First-principles data

With r²SCAN, we obtain for Nb5Ge3 (P4mm) (remark: the magnetic order is undecided) a maximum on-site magnetic moment of 0.09 μ_B, a magnetization of 0.02 T, an absolute value of the spin polarization at E_F of 27 % and a min(E_non-FM) − E_FM of 2 meV per magnetic atom. With r²SCAN, we obtain for the (112) facet of Al1 Ga2 Ta1 (I-4m2) a surface energy per unit area of 1.49 J m-2. Calculations on Bi2 Rh3 Sn1 (P6/mmm) with r2SCAN+rVV10 yield a formation energy of -0.11 eV atom⁻¹. Calculations on CaV2O6 (C2/m) with r2SCAN+U yield a formation energy of -2.69 eV atom⁻¹. As measured, CaV2O6 (C2/m) has a formation enthalpy of -2329.3 kJ/mol (single crystal, 298 K). Calculations on CsBa11Th4Au24Zn8 (P6/mmm) with r²SCAN yield a net magnetic moment μ of 0.00 μB/atom. Calculations on Cs2 Mg1 S3 (P-1) with GGA-PBEsol yield a ρ of 3.36 g/cm³ and an E_compound − E_competing phases of 44 meV atom⁻¹. With r²SCAN, we obtain for O2 Ti5 (C2/c) a particle elongation (Gibbs–Wulff construction) of 1.07, a flatness of the Wulff polyhedron of 1.04, a percentage area of the main crystallographic form in the equilibrium habit of 27 %, a weighted surface energy γ̄ (Wulff shape) of 2.06 J m-2, a formation energy at a particle size of 5 nm of -1.497 eV atom⁻¹ and a Wulff crystal sphericity of 0.93. With r²SCAN, we obtain for Ag2S (silver sulfide) (P212121) a shear modulus G of 11 GPa and an elastic modulus of 31 GPa.